Computed values

When a sheet of Bi2ScSbTe6 is calculated with MS2, the conduction-band effective mass is 0.23 mₑ. We ran DFT-PBE on Hf3ZrO8 (P-4m2) ((100) plane strained biaxially by +2%, remaining dimensions unchanged) and found that its conduction-band effective mass is 1.11 mₑ. We ran DFT-PBEsol on CdZnW2O8 (P2) ([001]–[010] shear strain: +3%) (remark: doubtful) and found that its conduction-band effective mass is 1.88 mₑ. When YGa4N5 (R-3m) is calculated with DFT-r2SCAN, the conduction-band effective mass is 0.28 mₑ. We ran DFT-r2SCAN on tetragonal lead titanate (remark: doubtful) and found that its conduction-band effective mass is 0.94 mₑ. When NaTaS3 (R3c) is calculated with DFT-PBEsol, the conduction-band effective mass is 0.53 mₑ. We ran WC on SnGe3O8 (Cmmm) (-4.5% strain applied along the [001] axis) and found that its conduction-band effective mass is 0.22 mₑ. When Ga4SeS3 (P3m1) ((0001) plane strained biaxially by +1.5%, remaining dimensions unchanged) is calculated with PBE+D3(BJ), the conduction-band effective mass is 0.17 mₑ. We ran DFT-PBE on Ge3Si3N8 (Pm) ((001) biaxial strain, ε = -2%) and found that its conduction-band effective mass is 0.38 mₑ. When LaScB2O6 (R-3) (ε = +1.5% along [11-20], all other strain components zero) is calculated with DFT-PBEsol (remark: doubtful), the conduction-band effective mass is 3.09 mₑ. We ran AM05 on BST50 (P4/mmm) (-2.4% strain applied along the [110] axis) and found that its conduction-band effective mass is 0.54 mₑ. When LiCNS (P6_3mc) is calculated with DFT-PBEsol (remark: doubtful), the conduction-band effective mass is 0.87 mₑ. When HfSi3C4 (P3m1) is calculated with DFT-PBEsol, the conduction-band effective mass is 0.81 mₑ. We ran rVV10 on AlBN2 (Amm2) and found that its conduction-band effective mass is 0.45 mₑ. When NaInTe2 (I4/mcm) (at 1 GPa) is calculated with GLLB-SC, the conduction-band effective mass is 0.25 mₑ. We ran GFN1-xTB (tight binding) on WMo3S5Se3 (Cm) (remark: doubtful) and found that its conduction-band effective mass is 0.97 mₑ. We ran DFT-PBEsol on ZrSnGeSi3N8 (R3m) (+2.4% strain applied along the [0001] axis) and found that its conduction-band effective mass is 0.17 mₑ. We ran DFT-PBE on CdMgSTe (R3m) and found that its conduction-band effective mass is 0.14 mₑ. We ran DFT-r2SCAN on Ga3BAs4 (P-43m) and found that its conduction-band effective mass is 0.22 mₑ. When AsSbSeTe2 (R3m) is calculated with PBE+D3(BJ) (remark: doubtful: the gap is so narrow that the bands may be inverted), the conduction-band effective mass is 0.11 mₑ. We ran DFT-r2SCAN on Li2TaNbO6 (R3) (under an applied pressure of 3 GPa) (remark: doubtful: the result may have an error that comes from the set-up or the analysis) and found that its conduction-band effective mass is 1.37 mₑ. We ran DFT-r2SCAN on Sc2In3AlN6 (Fmmm) ([010]–[001] shear strain: +0.75%) and found that its conduction-band effective mass is 0.16 mₑ. When Zn3InAlO6 (R3m) is calculated with revPBE, the conduction-band effective mass is 0.19 mₑ. When TaNbO5 (Pmm2) (ε = +1% along [001], all other strain components zero) is calculated with DFT-PBE, the conduction-band effective mass is 0.63 mₑ.